Formula & Space group & System & Method & Remark & Result \\
\hline
interstitial hydrogen in amorphous Ga2O3 & - & structure 6, 180 atoms per cell & HSE06 (relaxed in HSE06) + transition-state theory with r2SCAN prefactors & a learned potential made the glass; the activation energy is too high, to judge by measurements & log10 D (cm²/s) at 100 °C, q = +1 -22.7; log10 D (cm²/s) at 200 °C, q = +1 -18.3; log10 D (cm²/s) at 300 °C, q = +1 -15.4; log10 D (cm²/s) at 400 °C, q = +1 -13.3 \\
As2Se3 with an amorphous structure & - & one He atom, in the limiting constriction of one cell, whose centre lies 2.47 Å from the nearest atom of the undistorted network, shortest contact 2.77 Å for He···As & PBE0-D3(BJ) on r2SCAN+rVV10 geometries & not checked against measurements; a learned potential made the glass & activation energy for permeation, from the gas phase to the top of the easiest path through the glass 0.26 eV; diffusion activation energy E_D (maximum along the most favourable pathway through the glass, measured from the most stable site) 0.28 eV \\
amorphous In-Ga-Zn oxide (In:Ga:Zn = 2:1:3) & - & In atom (bonded to 6 O; 3.90 Å from the defect) at an O vacancy (charge +2; the missing O was bonded to 1 In and 3 Zn; nearest metals Zn at 1.9 Å, Zn at 2.1 Å, In at 2.5 Å, Zn at 2.6 Å and Zn at 3.1 Å) & LAK on r2SCAN geometries & such values missed their lab check, which had only other elements; a learned potential made the glass & C_Q (e²qQ/h) of ¹¹⁵In -180 MHz \\
first transition state in the aqueous cleavage of the Ge-Ge bond of Ge(SiH3)2(OH)-GeH3 (a cluster model of SiGe) by HF2⁻ & - & 3 further explicit waters, etchant at 1 mol/L, direct path with no adduct; at this point: Ge-F forms and Ge-Ge breaks & ωB97M-V/SMD//B3LYP-D4 & the vibrations don't confirm a saddle & Ge-Ge WBO (bond to leaving group) 0.13 \\
nickel disilicide & Fm-3m & Ir diffusing by the vacancy mechanism, Ir_Si + V_Si start, lowest-energy pair with Ir on the Ni site, rich limits from the elemental phases or spontaneous vacancy formation, competing phases ignored & r²SCAN & this method missed its lab check; may not be converged with the cell's size; an upper bound; diffusion in real samples may be far faster & activation energy for diffusion including vacancy formation in the nickel-rich limit 1.63 eV; activation energy for diffusion including vacancy formation in the silicon-rich limit 1.80 eV \\
tantalum & P42/mnm & one sulfur atom captured by a single vacancy, lowest-energy Ta site, S coordinated by 8 Ta & r²SCAN & rough, from a coarse k-mesh & defect relaxation volume -4.7 Å³ \\
hydroxylated rutile SnO2(110), with 4.7 terminal OH and 4.7 bridging OH per nm² & - & reaction O-H* + SnMe4 → O-SnMe3* + CH4 (first ligand exchange), 1.29 nm² cell & ωB97M-V//r2SCAN+rVV10 & r2SCAN+rVV10 missed its lab check on barriers; sensitive to the slab's thickness & E_a from the adsorbed state 1.38 eV; E_TS relative to separated reactants 0.89 eV; barrier for the back reaction of the adsorbed products 2.24 eV; energetic span δE, max(E_j − E_i) with state j after state i, desorption included 1.38 eV \\
amorphous InGaZnO4 with 6.9 OH/nm² & - & band of the bend of OH bonded to Ga and In (the lower in wavenumber of 2 such; one mode per cell) at the reacting site before the step O-AlCl2* + H2O → O-AlCl(OH)* + HCl (earlier: AlCl3 monomer binds at O-H and loses Cl as HCl), A_cell = 1.2 nm² & r2SCAN+rVV10 & one small patch, and a learned potential made the glass & relative contribution of the named vibration to the band 74 % \\
ruthenium & P63/mmc & unsupported 0.68-nm-thick nanosheet with (11-20) faces, made, 5 atomic planes, ordered array of 5 H adatoms per nm² on the upper surface, at 300 K, current flow in the [1-100] direction & PBEsol on rescaled r2SCAN geometries & not checked against measurements; functionals differ widely on its moments & Sharvin conductance per unit width 6.46 G₀/nm; ballistic conductance normalised to cross-sectional area 0.743 ×10¹⁵ S/m²; ratio of ballistic conductance per cross-sectional area to that of the bulk 0.524; conductivity normalised by its bulk value at the same constant τ 0.180; fraction of the ballistic conductance carried by the more conductive spin channel 50 %; ballistic conductance ratio G/G_clean (same crystallographic direction) 0.905 \\
low-cristobalite SiO2(101) carrying 4.9 single (Q³) SiOH groups per 100 Å² & - & reaction In-O-H* + GaMe3 → In-O-GaMe2* + CH4 (next cycle's ligand exchange; following O-H* + InMe3 → O-InMe2* + CH4 and then O-InMe2* + H2O → O-InMe(OH)* + CH4 and then O-InMe(OH)* + H2O → O-In(OH)2* + CH4; the grafted In is bonded to one O and one OH of the surface), lateral cell size 1.63 nm² & rev-vdW-DF2//r2SCAN+rVV10 & not checked against measurements; the starting surface has a lower form & reactant adsorption energy (negative if bound) -0.83 eV; reaction energy from separated reactants to separated products -1.17 eV; ΔE from infinitely separated reactants to infinitely separated products for the best of the sites tested -1.41 eV; energy of reaction with all products still adsorbed, relative to the isolated reactants -1.32 eV; E_des of the gas-phase product 0.14 eV \\
OH on F-precovered Ir(211) (12.8 F/nm²) & - & lateral cell area: 1.09 nm² & r2SCAN+rVV10//rev-vdW-DF2 & the same calculation in rev-vdW-DF2 missed its lab check on clean surfaces; the layer rearranges into a higher form than its reference, and a lower one may exist & E_form using H2O gas and H2 gas as references -0.22 eV; E_ads − E_ads(clean surface), positive if weaker 0.60 eV \\
C2H2(ads) → 2 CH(ads) on Mo3Si(110) (Si-terminated) with a preadsorbed N coverage of 11.8 nm⁻² & - & lateral cell area: 1.35 nm² & r2SCAN+rVV10//rev-vdW-DF2 & the same calculation in rev-vdW-DF2 missed its lab check on clean surfaces' barriers; the layer has a lower arrangement that the search missed; the surface itself rearranges; the layer rearranges into a lower form than its reference; may include a further rebuilding of the surface; any barrier to entering the layer is left out & E_TS − E(gas-phase reactant) -1.40 eV \\